Computed values

crystal; case; method; remark; electron affinity [eV]
arsenic(III) selenide; ultrathin sheet, uniaxial Δa/a_0 = +0.8%, with a the shortest lattice vector; HSE06@PBE; -; 3.45
GaS; sheet; r²SCAN+SOC; -; 3.50
SnPt2SSe5; ultrathin sheet; DFT (PBE); doubtful: the k-points may have missed a band edge, or a crossing of bands; 4.58
germanium(II) sulfide; ultrathin sheet, under an in-plane biaxial strain of -1.2%; DFT (PBE); doubtful: it relaxed to a cell whose proportions differ from the given one's by over 8%; 3.38